Q: What does HISS give for a neutral Mg-on-Cl antisite (next to 2 Mg and 1 Mn) in a sheet of Mg2MnCl6 (27-atom cell)?
A: The calculated largest Eg near the Fermi energy is 1.931 eV, the calculated HOMO-LUMO energy gap ΔEHL is 1.541 eV, the net μ_spin per cell is 16 μB and the max. atomic spin moment ms is 4.741 μB.